Computed values

Calculations on Sc3In3UTe8 (space group R-3m) with r²SCAN+rVV10 yield a Bader volume averaged over Sc sites of 12.2 Å^3, a Bader volume averaged over In sites of 27.7 Å^3, a Bader volume averaged over U sites of 22.9 Å^3 and a Bader volume averaged over Te sites of 41.9 Å^3.
With r²SCAN+rVV10, we obtain for C4H9NaO7 (space group P-1) a Bader volume averaged over Na sites of 8.2 Å^3, a Bader volume averaged over H sites of 2.8 Å^3, a Bader volume averaged over C sites of 8.1 Å^3 and a Bader volume averaged over O sites of 17.6 Å^3.
With r2SCAN, we obtain for RbLiSi2O5 (space group P2_1) a Bader volume averaged over Rb sites of 25.7 Å^3, a Bader volume averaged over Li sites of 3.0 Å^3, a Bader volume averaged over Si sites of 2.8 Å^3 and a Bader volume averaged over O sites of 17.5 Å^3.
With r2SCAN, we obtain for Li3ErAs2 (lithium erbium arsenide) (space group P-3m1) a Bader volume averaged over Li sites of 3.5 Å^3, a Bader volume averaged over Er sites of 16.4 Å^3 and a Bader volume averaged over As sites of 37.8 Å^3.
With r2SCAN, we obtain for tricobalt boride (space group Cmcm) a Bader volume averaged over Co sites of 9.9 Å^3 and a Bader volume averaged over B sites of 7.2 Å^3.
With r2SCAN, we obtain for the Ta-Nb-W compound Ta5Nb6W (space group Immm) a Bader volume averaged over Ta sites of 18.6 Å^3, a Bader volume averaged over Nb sites of 16.7 Å^3 and a Bader volume averaged over W sites of 20.9 Å^3.
Calculations on MgIr6Al5 (space group Immm) with r2SCAN yield a Bader volume averaged over Mg sites of 4.5 Å^3, a Bader volume averaged over Ir sites of 22.8 Å^3 and a Bader volume averaged over Al sites of 4.2 Å^3.
With r2SCAN, we obtain for the Yb-Rh-In compound YbRhIn (space group Pnma) a Bader volume averaged over Yb sites of 16.6 Å^3, a Bader volume averaged over Rh sites of 25.1 Å^3 and a Bader volume averaged over In sites of 21.3 Å^3.
With r²SCAN+U, we obtain for Ca2NiPaO6 (calcium nickel protactinium oxide) (space group C2/m) a Bader volume averaged over Ca sites of 12.2 Å^3, a Bader volume averaged over Ni sites of 8.0 Å^3, a Bader volume averaged over Pa sites of 15.3 Å^3 and a Bader volume averaged over O sites of 13.5 Å^3.
Calculations on the Mg-Ti-Rh compound MgTi3Rh4 (space group R-3m) with r2SCAN yield a Bader volume averaged over Mg sites of 5.1 Å^3, a Bader volume averaged over Ti sites of 9.4 Å^3 and a Bader volume averaged over Rh sites of 21.1 Å^3.
With r2SCAN, we obtain for SrGa4O7 (strontium gallium oxide) (space group C2/c) a Bader volume averaged over Sr sites of 17.9 Å^3, a Bader volume averaged over Ga sites of 8.9 Å^3 and a Bader volume averaged over O sites of 16.7 Å^3.
With r2SCAN, we obtain for Ag5GeO4 (space group P21/c) a Bader volume averaged over Ag sites of 17.6 Å^3, a Bader volume averaged over Ge sites of 7.6 Å^3 and a Bader volume averaged over O sites of 12.5 Å^3.
With r2SCAN, we obtain for MgZr5In6 (space group C2/m) a Bader volume averaged over Mg sites of 7.0 Å^3, a Bader volume averaged over Zr sites of 18.8 Å^3 and a Bader volume averaged over In sites of 26.8 Å^3.
With r2SCAN, we obtain for La8PtGe5 (space group I-4) a Bader volume averaged over La sites of 24.7 Å^3, a Bader volume averaged over Pt sites of 35.1 Å^3 and a Bader volume averaged over Ge sites of 35.3 Å^3.
Calculations on ScFeC (scandium iron carbide) (space group Cmmm) with r2SCAN yield a Bader volume averaged over Sc sites of 10.9 Å^3, a Bader volume averaged over Fe sites of 14.7 Å^3 and a Bader volume averaged over C sites of 12.8 Å^3.
Calculations on Ru2AlGe (ruthenium aluminum germanide) (space group P4/mmm) with r2SCAN yield a Bader volume averaged over Ru sites of 18.1 Å^3, a Bader volume averaged over Al sites of 4.7 Å^3 and a Bader volume averaged over Ge sites of 12.2 Å^3.
With r2SCAN, we obtain for Ag2AlTi2S6 (silver aluminum titanium sulfide) (space group C2/m) a Bader volume averaged over Ag sites of 20.9 Å^3, a Bader volume averaged over Al sites of 4.6 Å^3, a Bader volume averaged over Ti sites of 9.2 Å^3 and a Bader volume averaged over S sites of 25.2 Å^3.
With r²SCAN+rVV10, we obtain for CsPd2Cl5 (cesium palladium chloride) (space group Pnma) a Bader volume averaged over Cs sites of 36.8 Å^3, a Bader volume averaged over Pd sites of 19.9 Å^3 and a Bader volume averaged over Cl sites of 27.3 Å^3.
Calculations on Ca3Se2S (space group P-3m1) with r²SCAN+rVV10 yield a Bader volume averaged over Ca sites of 13.6 Å^3, a Bader volume averaged over Se sites of 37.0 Å^3 and a Bader volume averaged over S sites of 33.8 Å^3.
With r2SCAN, we obtain for CuAu6Zn (space group P4/mmm) a Bader volume averaged over Cu sites of 11.6 Å^3, a Bader volume averaged over Au sites of 18.0 Å^3 and a Bader volume averaged over Zn sites of 11.4 Å^3.
With r2SCAN, we obtain for the La-Y-Ni-In compound LaYNi4In2 (space group Pmm2) a Bader volume averaged over La sites of 21.7 Å^3, a Bader volume averaged over Y sites of 16.1 Å^3, a Bader volume averaged over Ni sites of 14.5 Å^3 and a Bader volume averaged over In sites of 25.9 Å^3.
Calculations on Hf4SnGeN2 (space group P-6m2) with r2SCAN yield a Bader volume averaged over Hf sites of 13.7 Å^3, a Bader volume averaged over Sn sites of 25.8 Å^3, a Bader volume averaged over Ge sites of 22.3 Å^3 and a Bader volume averaged over N sites of 12.1 Å^3.
With r2SCAN, we obtain for cubic perovskite SRO a Bader volume averaged over Sr sites of 15.8 Å^3, a Bader volume averaged over Ru sites of 10.1 Å^3 and a Bader volume averaged over O sites of 11.7 Å^3.
Calculations on CsCu2MoBr8 (cesium copper molybdenum bromide) (space group C2/m) with r²SCAN+U+rVV10 yield a Bader volume averaged over Cs sites of 38.6 Å^3, a Bader volume averaged over Cu sites of 14.4 Å^3, a Bader volume averaged over Mo sites of 15.1 Å^3 and a Bader volume averaged over Br sites of 35.1 Å^3.